Computed values

r2SCAN run on LiAg3ZrSe4 [P-43m] finished: static dielectric constant κ = 9.5
LDA run on InMg3N3 [P4/mmm, no. 123] finished: electronic density of states near the Fermi level (within about 0.2 eV) = 0.401 states/eV per atom
HSE06 run on InGaPSb [Pmm2], on the lattice of InGaAsSb finished: theoretical band gap = 0.28 eV
PET-OMat-S (machine-learned potential) run on Cu4PdTa [F-43m, no. 216] finished: V/N = 13.1 A^3/atom
rVV10 run on InSiTe3 [P-31m, no. 162], +2.4% isotropic strain within the (0001) plane (remark: without LO-TO splitting) finished: highest phonon wavenumber at q = 0 (without LO–TO splitting) = 454 1/cm
LDA run on strontium arsenide [P-3m1, no. 164] finished: V/N = 30.3 A^3/atom
PBEsol run on Pt3Si2 [Cmcm, no. 63] finished: V/N = 14.8 A^3/atom
HSE06 run on As2LaRhRu [I-4m2, no. 119] finished: bulk modulus B = 110 GPa
PET-OMAD-S (machine-learned potential) run on Ag2CaS4Si [I-42m, no. 121] (remark: without LO-TO splitting) finished: highest phonon wavenumber at q = 0 (without LO–TO splitting) = 501 1/cm
optB88-vdW run on HfSnPt2Se8 [P2/m] finished: heat of formation = -0.59 eV atom⁻¹
PBEsol run on Ga2La [Fd-3m, no. 227] finished: EPC constant λ = 0.987, electron MFP at room temperature = 2.798 nm
r2SCAN run on BiMgRb [P4/nmm, no. 129], (110) biaxial strain, ε_∥ = -2.25%, ε_⊥ = 0 (remark: without LO-TO splitting) finished: highest phonon wavenumber at q = 0 (without LO–TO splitting) = 252 1/cm